{"formula": "FeNi4Cu2", "sg": "C2/m, no. 12", "xc": "r²SCAN", "bulk modulus B0 [GPa]": 194}
{"formula": "Al8P5As3", "sg": "Amm2", "case": "on the lattice of Al8P5Sb3", "xc": "HSE", "bulk modulus B0 [GPa]": 56}
{"formula": "HfVS2Se2", "sg": "P-3m1, no. 164", "xc": "rVV10", "bulk modulus B0 [GPa]": 39}
{"formula": "TiPd2Co", "sg": "P4/mmm, no. 123", "xc": "GGA-PBEsol", "bulk modulus B0 [GPa]": 208}
{"formula": "Ba2HfO4", "sg": "I4/mmm, no. 139", "case": "at 15 GPa", "xc": "MACE-MPA-0+D3(BJ) (machine-learned potential)", "bulk modulus B0 [GPa]": 183}
{"formula": "CdSn2Se3", "sg": "I4/mmm, no. 139", "xc": "MACE-MPA-0 (machine-learned potential)", "bulk modulus B0 [GPa]": 45}
{"formula": "HfGa2F8", "sg": "C2/m, no. 12", "xc": "r²SCAN", "bulk modulus B0 [GPa]": 55}
{"formula": "HfSc2Zn3", "sg": "P4/mmm, no. 123", "xc": "HSE", "bulk modulus B0 [GPa]": 90}
{"formula": "SnPb2Se3", "sg": "P-3m1, no. 164", "xc": "r²SCAN", "bulk modulus B0 [GPa]": 52}
{"formula": "FeIn3", "sg": "P4_2/mnm, no. 136", "xc": "HSE", "remark": "doubtful: a missing or small moment may come from starting with too little spin, or none", "bulk modulus B0 [GPa]": 88}
{"formula": "Ag3TiF7", "sg": "R3m, no. 160", "xc": "PET-MAD-S 1.6 (machine-learned potential)", "bulk modulus B0 [GPa]": 66}
{"formula": "NaSb3O4Br2", "sg": "Amm2, no. 38", "xc": "GGA-PBEsol", "bulk modulus B0 [GPa]": 52}
{"formula": "Ca6SO2Cl6", "sg": "P-31m, no. 162", "xc": "r²SCAN+D3(BJ)", "bulk modulus B0 [GPa]": 29}
{"formula": "LiBiO2", "sg": "P2_1/m, no. 11", "xc": "rev-vdW-DF2", "bulk modulus B0 [GPa]": 46}
{"formula": "MgY2Pd3", "sg": "P4/mmm, no. 123", "xc": "HSE", "bulk modulus B0 [GPa]": 90}
{"formula": "Hf2VCr2N5", "sg": "R3m, no. 160", "xc": "SevenNet-l3i5 (machine-learned potential)", "bulk modulus B0 [GPa]": 226}